Relaxed structures from a DFT study of AlClF adsorbed on Al/Ru-terminated RuAl(110)

They can include metastable forms and reference structures, such as a clean host or a free molecule. Learned potentials proposed many of the starting structures, and made any amorphous part.

A slab (Al33ClFRu32), relaxed in rev-vdW-DF2 with the first 32 atoms held:
67
Lattice="10.3674 0 0 -3.4558 9.7744 0 0 0 22.5" pbc="T T F"
Ru 0.864 1.222 6
Al 3.456 1.222 6
Ru 6.048 1.222 6
Al 8.639 1.222 6
Al 0 3.665 6
Ru 2.592 3.665 6
Al 5.184 3.665 6
Ru 7.776 3.665 6
Ru -0.864 6.109 6
Al 1.728 6.109 6
Ru 4.32 6.109 6
Al 6.912 6.109 6
Al -1.728 8.553 6
Ru 0.864 8.553 6
Al 3.456 8.553 6
Ru 6.048 8.553 6
Al 0 0 8.116
Ru 2.592 0 8.116
Al 5.184 0 8.116
Ru 7.776 0 8.116
Ru -0.864 2.444 8.116
Al 1.728 2.444 8.116
Ru 4.32 2.444 8.116
Al 6.912 2.444 8.116
Al -1.728 4.887 8.116
Ru 0.864 4.887 8.116
Al 3.456 4.887 8.116
Ru 6.048 4.887 8.116
Ru -2.592 7.331 8.116
Al 0 7.331 8.116
Ru 2.592 7.331 8.116
Al 5.184 7.331 8.116
Ru 0.871 1.211 10.211
Al 3.466 1.235 10.228
Ru 6.044 1.229 10.218
Al 8.642 1.222 10.204
Al 0.006 3.659 10.213
Ru 2.6 3.664 10.218
Ru 7.781 3.668 10.214
Ru -0.86 6.103 10.212
Al 1.728 6.111 10.204
Ru 4.321 6.115 10.214
Al 6.923 6.125 10.171
Al -1.737 8.54 10.211
Ru 0.851 8.555 10.211
Al 3.448 8.556 10.214
Ru 6.041 8.554 10.212
Al 5.17 3.646 10.254
Ru 7.782 0.016 12.292
Ru 9.508 2.416 12.298
Al 1.712 2.452 12.327
Al 6.906 2.471 12.316
Ru 0.878 4.899 12.292
Al 3.486 4.89 12.318
Ru 6.072 4.921 12.313
Al -0.032 7.328 12.344
Ru 2.565 7.324 12.298
Ru 7.747 7.29 12.3
Al 6.92 9.744 12.344
Ru -0.874 9.759 12.281
Al 1.742 9.76 12.328
Ru 4.285 2.392 12.432
Al -1.709 4.864 12.365
Al 5.155 7.34 12.365
Al 5.533 4.136 14.506
Cl 4.245 2.368 14.97
F 5.989 4.719 15.998

A slab (Al33ClFRu32), relaxed in rev-vdW-DF2 with the first 32 atoms held:
67
Lattice="10.3674 0 0 -3.4558 9.7744 0 0 0 22.5" pbc="T T F"
Ru 0.864 1.222 6
Al 3.456 1.222 6
Ru 6.048 1.222 6
Al 8.639 1.222 6
Al 0 3.665 6
Ru 2.592 3.665 6
Al 5.184 3.665 6
Ru 7.776 3.665 6
Ru -0.864 6.109 6
Al 1.728 6.109 6
Ru 4.32 6.109 6
Al 6.912 6.109 6
Al -1.728 8.553 6
Ru 0.864 8.553 6
Al 3.456 8.553 6
Ru 6.048 8.553 6
Al 0 0 8.116
Ru 2.592 0 8.116
Al 5.184 0 8.116
Ru 7.776 0 8.116
Ru -0.864 2.444 8.116
Al 1.728 2.444 8.116
Ru 4.32 2.444 8.116
Al 6.912 2.444 8.116
Al -1.728 4.887 8.116
Ru 0.864 4.887 8.116
Al 3.456 4.887 8.116
Ru 6.048 4.887 8.116
Ru -2.592 7.331 8.116
Al 0 7.331 8.116
Ru 2.592 7.331 8.116
Al 5.184 7.331 8.116
Ru 0.869 1.215 10.219
Al 3.444 1.209 10.23
Ru 6.041 1.233 10.21
Al 8.637 1.222 10.205
Al 0.008 3.662 10.215
Ru 2.604 3.663 10.211
Al 5.192 3.677 10.212
Ru 7.783 3.664 10.213
Ru -0.864 6.103 10.213
Al 1.729 6.107 10.203
Ru 4.317 6.115 10.21
Al 6.902 6.095 10.169
Ru 6.042 8.549 10.214
Ru 0.855 8.553 10.217
Al 3.45 8.559 10.214
Al -1.718 8.572 10.259
Ru 7.766 0.03 12.298
Ru 9.497 2.427 12.295
Al 1.715 2.464 12.329
Ru 4.331 2.458 12.283
Al 6.903 2.476 12.346
Ru 0.893 4.901 12.298
Al 3.494 4.889 12.343
Ru 6.085 4.934 12.297
Al -0.037 7.332 12.318
Ru 2.574 7.316 12.291
Ru 7.748 7.287 12.32
Al 1.743 9.764 12.322
Al 6.912 9.751 12.307
Ru 2.617 0.059 12.438
Al -1.691 4.873 12.365
Al 5.157 7.357 12.362
Al -2.117 8.219 14.475
Cl 2.862 0.005 14.968
F 7.546 7.86 15.94

A slab (Al33ClFRu32), relaxed in rev-vdW-DF2 with the first 32 atoms held:
67
Lattice="10.3674 0 0 -3.4558 9.7744 0 0 0 22.5" pbc="T T F"
Ru 0.864 1.222 6
Al 3.456 1.222 6
Ru 6.048 1.222 6
Al 8.639 1.222 6
Al 0 3.665 6
Ru 2.592 3.665 6
Al 5.184 3.665 6
Ru 7.776 3.665 6
Ru -0.864 6.109 6
Al 1.728 6.109 6
Ru 4.32 6.109 6
Al 6.912 6.109 6
Al -1.728 8.553 6
Ru 0.864 8.553 6
Al 3.456 8.553 6
Ru 6.048 8.553 6
Al 0 0 8.116
Ru 2.592 0 8.116
Al 5.184 0 8.116
Ru 7.776 0 8.116
Ru -0.864 2.444 8.116
Al 1.728 2.444 8.116
Ru 4.32 2.444 8.116
Al 6.912 2.444 8.116
Al -1.728 4.887 8.116
Ru 0.864 4.887 8.116
Al 3.456 4.887 8.116
Ru 6.048 4.887 8.116
Ru -2.592 7.331 8.116
Al 0 7.331 8.116
Ru 2.592 7.331 8.116
Al 5.184 7.331 8.116
Ru 0.86 1.208 10.247
Al 3.454 1.227 10.21
Ru 6.041 1.227 10.213
Al 8.639 1.222 10.23
Al 0.011 3.676 10.17
Ru 2.594 3.665 10.211
Al 5.18 3.668 10.207
Ru 7.768 3.67 10.213
Ru -0.866 6.109 10.21
Al 1.728 6.109 10.218
Ru 4.321 6.107 10.211
Al 6.907 6.109 10.21
Al -1.724 8.55 10.194
Al 3.449 8.538 10.17
Ru 0.863 8.554 10.21
Ru 6.059 8.562 10.247
Al 1.759 2.42 12.349
Al 6.93 2.431 12.33
Ru -0.844 2.512 12.302
Ru 4.33 2.465 12.301
Ru 0.84 4.838 12.296
Al 3.425 4.909 12.346
Ru 6.031 4.87 12.301
Ru -2.55 7.328 12.28
Al 0.052 7.294 12.348
Al 5.217 7.309 12.348
Ru 2.63 7.37 12.296
Ru -0.847 9.736 12.28
Ru 4.262 9.732 12.301
Al 5.158 0.019 12.359
Al 8.613 4.905 12.36
Al -3.441 9.765 12.469
Al 8.741 1.149 14.285
F 10.211 0.11 14.449
Cl 7.987 1.686 16.182

A slab (Al33ClFRu32), relaxed in rev-vdW-DF2 with the first 32 atoms held:
67
Lattice="10.3674 0 0 -3.4558 9.7744 0 0 0 22.5" pbc="T T F"
Ru 0.864 1.222 6
Al 3.456 1.222 6
Ru 6.048 1.222 6
Al 8.639 1.222 6
Al 0 3.665 6
Ru 2.592 3.665 6
Al 5.184 3.665 6
Ru 7.776 3.665 6
Ru -0.864 6.109 6
Al 1.728 6.109 6
Ru 4.32 6.109 6
Al 6.912 6.109 6
Al -1.728 8.553 6
Ru 0.864 8.553 6
Al 3.456 8.553 6
Ru 6.048 8.553 6
Al 0 0 8.116
Ru 2.592 0 8.116
Al 5.184 0 8.116
Ru 7.776 0 8.116
Ru -0.864 2.444 8.116
Al 1.728 2.444 8.116
Ru 4.32 2.444 8.116
Al 6.912 2.444 8.116
Al -1.728 4.887 8.116
Ru 0.864 4.887 8.116
Al 3.456 4.887 8.116
Ru 6.048 4.887 8.116
Ru -2.592 7.331 8.116
Al 0 7.331 8.116
Ru 2.592 7.331 8.116
Al 5.184 7.331 8.116
Ru 0.854 1.226 10.218
Al 3.449 1.227 10.215
Ru 6.041 1.221 10.214
Al -0.009 3.654 10.23
Ru 2.586 3.676 10.211
Al 5.182 3.667 10.204
Ru 7.78 3.657 10.218
Ru -0.854 6.108 10.21
Al 1.734 6.121 10.211
Ru 4.324 6.109 10.211
Al 6.917 6.105 10.214
Al 3.445 8.54 10.169
Ru 6.047 8.546 10.214
Al -1.727 8.553 10.204
Ru 0.861 8.558 10.212
Al 8.652 1.239 10.258
Al 1.746 2.437 12.331
Al 6.92 2.412 12.321
Ru 4.318 2.474 12.298
Ru 0.876 4.904 12.283
Al 3.447 4.922 12.345
Ru 6.041 4.869 12.294
Al 8.627 4.901 12.326
Ru -2.563 7.336 12.297
Al 0.033 7.334 12.345
Ru 2.624 7.379 12.296
Ru 4.29 9.735 12.318
Ru -0.879 9.764 12.295
Al 6.884 9.771 12.31
Al 5.159 0.028 12.366
Ru -0.825 2.492 12.434
Al 5.216 7.318 12.364
Al 8.401 0.738 14.487
Cl -0.907 2.643 14.972
F 4.723 9.77 15.961

A slab (Al33ClFRu32), relaxed in rev-vdW-DF2 with the first 32 atoms held:
67
Lattice="10.3674 0 0 -3.4558 9.7744 0 0 0 22.5" pbc="T T F"
Ru 0.864 1.222 6
Al 3.456 1.222 6
Ru 6.048 1.222 6
Al 8.639 1.222 6
Al 0 3.665 6
Ru 2.592 3.665 6
Al 5.184 3.665 6
Ru 7.776 3.665 6
Ru -0.864 6.109 6
Al 1.728 6.109 6
Ru 4.32 6.109 6
Al 6.912 6.109 6
Al -1.728 8.553 6
Ru 0.864 8.553 6
Al 3.456 8.553 6
Ru 6.048 8.553 6
Al 0 0 8.116
Ru 2.592 0 8.116
Al 5.184 0 8.116
Ru 7.776 0 8.116
Ru -0.864 2.444 8.116
Al 1.728 2.444 8.116
Ru 4.32 2.444 8.116
Al 6.912 2.444 8.116
Al -1.728 4.887 8.116
Ru 0.864 4.887 8.116
Al 3.456 4.887 8.116
Ru 6.048 4.887 8.116
Ru -2.592 7.331 8.116
Al 0 7.331 8.116
Ru 2.592 7.331 8.116
Al 5.184 7.331 8.116
Ru 0.861 1.231 10.217
Al 3.459 1.222 10.203
Ru 6.054 1.21 10.211
Al 8.648 1.238 10.23
Ru 2.597 3.667 10.212
Al 5.189 3.659 10.215
Ru 7.783 3.663 10.219
Ru -0.862 6.116 10.214
Al 1.738 6.123 10.168
Ru 4.324 6.102 10.213
Al 6.911 6.112 10.205
Al 3.447 8.54 10.213
Al -1.736 8.556 10.214
Ru 0.857 8.554 10.21
Ru 6.034 8.555 10.209
Al -0.015 3.651 10.261
Ru 2.599 0.023 12.29
Ru 4.315 2.411 12.298
Al 6.885 2.45 12.329
Al 1.714 2.479 12.317
Al -1.708 4.895 12.303
Ru 0.898 4.931 12.323
Ru 6.06 4.9 12.295
Ru 2.558 7.277 12.297
Al 5.149 7.329 12.346
Ru 7.743 7.331 12.299
Al 1.739 9.737 12.342
Al -3.442 9.765 12.32
Ru 4.309 9.759 12.282
Ru 9.452 2.402 12.441
Al 3.483 4.856 12.365
Al -0.035 7.349 12.361
Al 0.139 4.121 14.458
Cl -0.737 2.126 14.964
F 0.165 4.933 15.912
